First-principles data

| Formula | System | Functional | Remark | Result |
|---|---|---|---|---|
| pristine monoclinic HfO2(-111) | N atom (in C2H6N; bonded to 2 C, and to Hf of the surface; N-C 1.45 to 1.46 Å, N-surface Hf 2.14 Å) of the adsorbed product of the step Hf(NMe2)3* → Hf(NMe2)2* + NMe2* (earlier: Hf(NMe2)4 dissociates at its bond to NMe2), areal coverage of 0.76 per square nanometer | HSE06 ΔSCF on r2SCAN+rVV10 geometries | its lab check passed, but had no case like this; the product may have lower forms | core-level N 1s binding energy (from the vacuum level of the adsorbate-free surface, calibrated to one measured line) 402.17 eV |
| bare (10-10)-oriented β-Si3N4 surface | surface N atom (bonded to 3 Si, and to Hf of the adsorbate; 0.2 Å above the adsorbate-free surface's top heavy atom) beside reacted Hf(NMe2)4 (split into C6H17HfN3 (on N and Si), H (on N) and C2H6N (on Si)), areal coverage of 0.76 per square nanometer | PBEsol ΔSCF on r2SCAN+rVV10 geometries | its lab check passed, but had no case like this; other products may be lower | core-level N 1s binding energy (from the vacuum level of the adsorbate-free surface, calibrated to one measured line) 404.60 eV; core-level N 1s binding-energy shift (relative to the substrate's own line) 0.94 eV |